Calculated properties

With LAK on r2SCAN geometries, we obtain for an O atom (bonded to 1 In, 1 Ga and 1 Zn; 3.28 Å from the defect) at interstitial H (charge -1; as H on metal; nearest metals Ga at 1.6 Å, Zn at 2.4 Å, Ga at 3.3 Å, Zn at 3.4 Å and Zn at 3.5 Å) in low-density amorphous InGaZnO4 (4.75 g/cm³) (remark: such values missed their lab check; a learned potential made the glass; usually not the lowest form at this charge) a NQCC C_Q for ¹⁷O of 3.92 MHz.